crystal, space group, case, functional, result, experimental value
Magnéli phase O9V5, -, (10-2) face, r2SCAN+U+rVV10, surface energy 1.07 J/m2, -
Cl2Ni2O3Te, "P2_1/m, monoclinic", -, r2SCAN+U+rVV10, net magnetic moment 0.00 μB/atom, -
BiO4Y, "P2/c, monoclinic", -, DFT-HSE06, theoretical least direct gap 2.21 eV; theoretical band gap with spin-orbit coupling 2.19 eV, -
Ti7Sn3O20, Cmmm, Al on Ti's site, "the study of a defect (r2SCAN, against HSE06's band edges, with one trapped carrier's self-interaction removed)", dopant's formation energy in mid-gap 0.19 eV, -
Ga3AlP4, I-42m, neutral Al vacancy, r2SCAN+rVV10, change of the net moment by a vacancy 2.99 μB, -
MnRhBe2, Fm-3m, -, DFT-r2SCAN, bulk modulus 176 GPa, -
Ca2Se4Sn, "Cmmm, orthorhombic", -, HSEsol, net magnetic moment 0.00 μB/atom, -
BaMoO6Si, "Fddd, orthorhombic", -, DFT-HSE06, formation energy -2.57 eV/atom, -
Co5FeGa4, "P4/mmm, tetragonal", -, DFT-r2SCAN, density 8.98 g/cm³; energy above competing phases 14 meV/atom; cohesive energy 4.17 eV/atom; states at Fermi level 0.26 per eV per atom, -
B3NbSc, "Cmcm, orthorhombic", (170) face, DFT-r2SCAN, surface energy 2.79 J/m2, -
CuP2, "P2_1/c, monoclinic", -, DFT-r2SCAN, density 4.35 g/cm³; energy above competing phases -23 meV/atom; cohesive energy 3.73 eV/atom, "density = 4.2 g/cm³ (CuP2 type, 298 K)"
BBaNaO3, "C2/m, monoclinic", -, DFT-r2SCAN, shear modulus 30 GPa; Young's modulus 78 GPa, -
Hf5N4Sc, "C2/m, monoclinic", (201) face, DFT (LDA), work function 4.16 eV, -
BLaN2, "P-1, triclinic", -, DFT-HSE06, net magnetic moment 0.00 μB/atom, -
O8Se8TiZr7, "R3, rhombohedral", -, r2SCANh, net magnetic moment 0.00 μB/atom, -
F7Sb2, "P2_1/m, monoclinic", (101) face, r2SCAN+rVV10, ionization energy 8.56 eV, -